Computed values

crystal; symmetry; functional; result
monoclinic BeCdSeTe; Cc; WC; calculated band gap 1.57 eV
monoclinic Mg₂Hg₂RhNi; C2; LDA; formation energy -0.24 eV per atom